{"compound": "MgCu2SbS4", "space_group": "I-42m", "system": "Li-for-Cu substitution, 1 in 8", "method": "DFT-HSE06", "DOS within ~0.4 eV of EF [states/eV per atom]": 0.272}
{"compound": "LaScAl4", "space_group": "Pmma", "system": "Cd substituting for Al (site 1 of 3), 1 in 16", "method": "DFT-r2SCAN", "length of lattice vector a [Å]": 5.524, "cell parameter along the b axis [Å]": 5.615, "unit-cell edge length c [Å]": 7.892, "mean dopant–neighbour distance over the 6 closest atoms [Å]": 2.783, "change in cell volume per atom [%]": 1.141}
{"compound": "Fe-Co-Pt-Ni compound Fe2Co2PtNi", "space_group": "P-3m1", "system": "(10-10) face, 14.0 Å film", "method": "BEEF-vdW", "magnetic moment [μ_B/atom]": 1.66}
{"compound": "CaCr2HfO6", "space_group": "R3", "system": "neutral O vacancy (4-fold site), 40-atom cell", "method": "DFT-r2SCAN", "calculated max. energy gap near EF [eV]": 1.753, "calculated E_gap (HOMO-LUMO) [eV]": 1.753}